Calculated properties

Task: estimate the r²SCAN+rVV10 result for a free-standing (001) film of 6 cation layers cut from antipolar orthorhombic (Pbca) HfO2 (indexed on a 10.0 × 5.2 × 5.0 Å cell, at -1.5% biaxial strain, bare) (remark: not checked against measurements).
Answer: layer-resolved ECoN averaged over both slab faces, cation layer 1 from the surface 5.6, layer-resolved ECoN averaged over both slab faces, cation layer 2 from the surface 6.7 and layer-resolved ECoN averaged over both slab faces, cation layer 3 from the surface 6.8

Task: estimate the r²SCAN-D4//ωB97X-D3(BJ) result for the gas-phase dissociative electron attachment e⁻ + (SiCl3)2O → SiCl3O + SiCl3⁻ (parent molecule: hexachlorodisiloxane) (remark: not checked against measurements).
Answer: thermodynamic threshold (T = 0 K) 2.86 eV

Q: What does PBE0-D3(BJ)/SMD//B3LYP-D4 give for the aqueous reaction HF + Ge(GeH3)3(SiH2OH) → SiH2F(OH) + GeH(GeH3)3 (undissociated molecules at 1 mol/L in pure water, no explicit solvent) (remark: checked against only a few measurements; the continuum hydrates HF too weakly)?
A: The Δ_rG(25 °C) is -102.9 kJ/mol.

Q: What does rev-vdW-DF2 on r²SCAN+rVV10 geometries give for the reaction Si-CH3 + HBr → Si-Br + CH4 of one molecule with one Si-CH3 bond in organosilicate glass (SiCOH) with two methyl groups to three Si (modelled as Si27C18O45H54) (at one 1.83 Å bond picked for a low transition state, with the attacked Si bonded to 3 O and 1 C, and the leaving C to 3 H and 1 Si at angles of 110°, 110° and 113° to the bond) (remark: the same calculation in r2SCAN+rVV10 missed its lab check on reaction energies; the glass is a bond-switching model)?
A: The final-state energy relative to the free reactant molecule and pristine glass (by-product in the gas phase, negative if exoergic) is -0.91 eV.

Task: estimate the r²SCAN with semicore states result for an O atom (bonded to 1 In, 1 Ga and 2 Zn at 1.85 to 2.30 Å) in a-In–Ga–Zn–O with cation ratio In:Ga:Zn = 5:1:3 (quenched structure 2, no defects) (remark: such values missed their lab check; a learned potential made the glass).
Answer: ¹⁷O C_Q 4.05 MHz

Task: estimate the rev-vdW-DF2 result for the reaction CoCp(CO)2* + O* → CoCp(CO)* + CO2* on Co(0001) (remark: this method puts whole depositions too far uphill).
Answer: energy change of the surface reaction, each species adsorbed on its own 0.91 eV

Task: estimate the ωB97X-D3(BJ) result for the gas-phase silylation MoO2(acac)2 + Si2H6 → MoO2(SiH3)(acac) + SiH3OC(CH3)(CHC(CH3)(O)) (acac: acetylacetonate).
Answer: R_Mo–O (reacting bond in reactant 1) 2.00 angstrom, Mayer bond index for the Mo-O bond that reacts in the first reactant 0.95, Hirshfeld charge of Mo in the first reactant 0.93 e, second-reactant Si-Si bond length for the bond that reacts 2.33 angstrom, Si–Si Mayer BO (reacting bond of reactant 2) 0.95 and partial atomic charge (Hirshfeld) on the reacting silicon of the second reactant 0.2 e

Task: estimate the r²SCAN+rVV10 result for the reaction [C6H5O]* + MoCl5 → Cl* + [C6H5O]MoCl4 at a full inhibitor layer of phenol (bound by phenol + OH* → C6H5O* + H2O; 3.6 per nm²), less one molecule per cell, on amorphous Al2O3 with 7.2 OH/nm² (lateral cell area: 1.11 nm²) (remark: not checked against measurements; one patch of a glass that a learned potential made; the separated products may be too high; the slab has a lower form).
Answer: ΔE_r for non-interacting reactants going to non-interacting products 0.17 eV

Task: estimate the r²SCAN+rVV10//rev-vdW-DF2 result for the Langmuir–Hinshelwood step MoO2F2* + H* → MoO2F* + HF* on the (110) surface of Mo precovered with 10.7 H per nm² (simulation cell of 1.12 nm² in the surface plane) (remark: the same calculation in rev-vdW-DF2 missed its lab check on clean surfaces' barriers; the barrier may be too high, as the path starts above the reactants' lowest state; only an estimate, as no saddle converged; the clean surface's value is doubtful).
Answer: TS energy shift, covered minus clean surface, gas-referenced 0.53 eV

Q: What does ωB97M-V/SMD//B3LYP-D4 with no outer waters give for InF2(H2O)4⁺ (aq) (octahedral coordination, spin singlet) (remark: a structure keeps a stray imaginary mode)?
A: The WBI of the In-F bond is 0.46 and the In–OH2 Wiberg bond index is 0.28.

Q: What does LAK + Landauer transport give for H at the (10-13)[1-210] symmetric tilt grain boundary in hcp Ru (interstitial, 2.25 solute atoms per nm²) (remark: the same calculation in r2SCAN missed its lab check on pure metals' clean boundaries; may not be converged)?
A: The RA_doped − RA_clean is 0.011 fΩ m², the area-specific resistance is 0.330 fΩ m², the ⟨R⟩, average electron reflection probability is 36.8 % and the Landauer–Büttiker conductance per unit area is 1.115 ×10¹⁵ S/m².

Task: estimate the r²SCAN-D4/SMD//B3LYP-D4 result for the oxidation of the Ga–N bond in the GaN cluster model Ga(OH)2(H2O)-NH2 by H2O2 in aqueous solution (multistep oxidation in 1 M etchant with 3 extra explicit solvent waters) (remark: this method missed its lab check; the metal has fewer neighbors than in many solids, so may react far more easily than its film; the metal may hold too few waters; ωB97M-V's barriers on metals are below measured ones).
Answer: ΔG‡ at 25 °C (maximum rise in G from the reactants or any prior minimum) 106.7 kJ/mol and per-bond log10 TST rate (rate in s⁻¹) for 1 M etchant at T = 25 °C -5.9

Q: What does HSE06 on r²SCAN geometries give for an O atom (bonded to 2 In and 1 Ga at 1.82 to 2.34 Å) in non-crystalline In-Ga oxide of metal composition In:Ga = 3:1 (quenched structure 4, no defects) (remark: such values missed their lab check; a learned potential made the glass)?
A: The ¹⁷O C_Q is 5.04 MHz.

Task: estimate the r²SCAN result for Cd(Zr) in monoclinic ZrO2 (P21/c) (charge 0, atom: O with 1 O at 1.48 Å and 3 Zr at 2.23 to 2.29 Å, 4.5 Å from the defect).
Answer: ground-state Bader charge of O -0.75 e and defect-induced change in the Bader charge on oxygen 0.55 e

Q: What does PBEsol + Landauer transport give for interstitial B at the Σ3 (112)[1-10] symmetric tilt grain boundary in fluorite CoSi2 (0.96 solute atoms/nm²) (remark: the same calculation in r2SCAN missed its lab check on pure metals' clean boundaries; may not be converged)?
A: The RA_doped − RA_clean is 0.11 fΩ m², the area-specific resistance is 1.72 fΩ m², the ⟨R⟩, average electron reflection probability is 58.4 % and the Landauer–Büttiker conductance per unit area is 0.3402 ×10¹⁵ S/m².

Task: estimate the B2GP-PLYP-D3(BJ)//ωB97X-D3(BJ) result for gaseous Ta(NtBu)H2 (name: (tert-butylimido)dihydridotantalum) (remark: not checked against measurements; a ground state's spin is unsure).
Answer: adiabatic electron affinity (EA_a) 0.68 eV and anion vertical detachment energy 0.98 eV

Q: What does rev-vdW-DF2 give for Mo(NH2)Br2* → MoBr2* + NH2* on the Mo/N-terminated β-Mo2N(001) surface (remark: this method puts whole depositions too far uphill)?
A: The energy change of the surface reaction, each species adsorbed on its own is 0.03 eV.

Q: What does scalar-relativistic r²SCAN give for the Fe–Ir pair (neutral atoms, isolated) (lowest-energy electronic state found)?
A: The energy gap between the two lowest electronic configurations found at 1.3 Å is 0.61 eV, the energy gap between the two lowest electronic configurations found at 1.4 Å is 0.33 eV, the energy gap between the two lowest electronic configurations found at 1.5 Å is 0.03 eV, the energy gap between the two lowest electronic configurations found at 1.6 Å is 0.42 eV, the energy gap between the two lowest electronic configurations found at 1.8 Å is 0.63 eV and the energy gap between the two lowest electronic configurations found at 2 Å is 0.47 eV.

Task: estimate the r²SCAN+rVV10 result for a surface Si atom (bonded to 3 C, and to O of the adsorbate; level with the adsorbate-free surface's top heavy atom; one of 2 alike) beside reacted O3 (split into OH (with H from the slab, on Si) and HO2 (with H from the slab, on Si)) on 4H-SiC(0001), with one H on each top Si atom (coverage 1.02 per nm²) (remark: other products may be lower).
Answer: smallest bonded Si–C distance 1.87 angstrom, Si-C bond length (max) 1.88 angstrom and Si(surface)-O(adsorbate) bond distance 1.64 angstrom

Q: What does PBEsol on r²SCAN geometries give for an Li atom inserted into amorphous GeO2 (charge q = +1, average of all cells) (remark: not checked against measurements; a learned potential made the glass)?
A: The overall barrier to travel 10 Å from the most stable position is 0.73 eV.

Q: What does PBE0-D3(BJ) on r²SCAN+rVV10 geometries give for the reaction Al-O + NH3 → Al-NH2 + H-O of one molecule with one Al-O bond in amorphous Zr2Al2O7 (at one 1.78 Å bond picked as typical, with the attacked Al bonded to 5 O, and the leaving O to 2 Al and 1 Zr at angles of 95° and 136° to the bond) (remark: not checked against measurements; a learned potential made the glass; other bonds change too; the search is unsure in glasses with a metal; includes a lasting rearrangement of the glass)?
A: The ΔE(free molecule + empty glass → pre-reaction complex) is 1.27 eV.

Q: What does ωB97M-V//ωB97X-D3(BJ) give for the gas-phase dissociative electron attachment e⁻ + SiMe(OH)3 → SiMe(OH)2 + OH⁻ (remark: not checked against measurements)?
A: The thermodynamic threshold (T = 0 K) is 4.15 eV.

Q: What does RPBE//rev-vdW-DF2 give for the reaction NH* → H* + N* on Ni/Si-terminated NiSi(010) (axes b < a < c)?
A: The activation energy from the adsorbed reactant is 1.45 eV.

Q: What does r²SCAN+rVV10 give for a free-standing (100) film of 12 cation layers cut from anatase (I41/amd) TiO2 (bare) (remark: not checked against measurements)?
A: The cation layer 1 effective coordination number (layers numbered from the higher-vacuum-level side) is 4.5, the cation layer 2 effective coordination number (layers numbered from the higher-vacuum-level side) is 5.7, the cation layer 3 effective coordination number (layers numbered from the higher-vacuum-level side) is 5.9, the cation layer 4 effective coordination number (layers numbered from the higher-vacuum-level side) is 6.0, the cation layer 5 effective coordination number (layers numbered from the higher-vacuum-level side) is 5.9 and the cation layer 6 effective coordination number (layers numbered from the higher-vacuum-level side) is 6.0.